Calculated properties

crystal; system; functional; remark; bond dissociation energy D_0 [eV]
the gas-phase dissociation OsO2Cl → OsOCl + O; -; ωB97M-V//ωB97X-D3(BJ); "not checked against measurements; includes a large, rough spin-orbit shift"; 5.74
splitting of a free MnH2 molecule into neutral MnH and H fragments; -; r2SCAN-D4//ωB97X-D3(BJ); "not checked against measurements; a ground state's spin is unsure"; 2.92
gas-phase dissociation GeMe2(SiH3) → GeMe2 + SiH3; -; CCSD(T)//ωB97X-D3(BJ); "not checked against measurements; a structure keeps a stray imaginary mode"; 1.91
gas-phase dissociation InCl(NMe2)2 → InCl(NMe2) + NMe2; -; ωB97M-V//ωB97X-D3(BJ); not checked against measurements; 2.21
the gas-phase dissociation GeClI → GeCl + I; -; CCSD(T)//ωB97X-D3(BJ); not checked against measurements; 2.69
gas-phase dissociation Zr(MeCp)Me(OMe) → Zr(MeCp)Me + OCH3; -; ωB97M-V//ωB97X-D3(BJ); not checked against measurements; 5.13
unimolecular decomposition of CF3CH=CF2 to CF2CHCF2 + F in the gas phase; parent molecule: 1,1,3,3,3-pentafluoropropene; PBE0-D3(BJ)//ωB97X-D3(BJ); not checked against measurements; 4.79
splitting of a free GaHCl molecule into neutral GaH and Cl fragments; -; CCSD(T)//ωB97X-D3(BJ); not checked against measurements; 2.84
the gas-phase dissociation AlMe3(PH3) → AlMe3 + PH3; -; CCSD(T)//ωB97X-D3(BJ); not checked against measurements; 0.40
gas-phase dissociation BaMe → Ba + CH3; -; B2GP-PLYP-D3(BJ)//ωB97X-D3(BJ); not checked against measurements; 1.73
gas-phase dissociation GaH2(OSiMe3) → GaH2 + OSiMe3; -; r2SCAN-D4//ωB97X-D3(BJ); not checked against measurements; 4.55
splitting of a free ZrI4 molecule into neutral ZrI3 and I fragments; -; ωB97M-V//ωB97X-D3(BJ); not checked against measurements; 3.21
dissociation of gaseous V(NH2) into V and NH2; -; r2SCAN-D4//ωB97X-D3(BJ); "not checked against measurements; a ground state's spin is unsure"; 3.96
InBr3(CO)(g) dissociating to InBr3(g) and CO(g); -; ωB97M-V//ωB97X-D3(BJ); not checked against measurements; 0.29
splitting of a free HfHCl2 molecule into neutral HfCl2 and H fragments; -; CCSD(T)//ωB97X-D3(BJ); "not checked against measurements; spin-contaminated"; 2.96
splitting of a free YCl2I molecule into neutral YClI and Cl fragments; -; B2GP-PLYP-D3(BJ)//ωB97X-D3(BJ); not checked against measurements; 5.21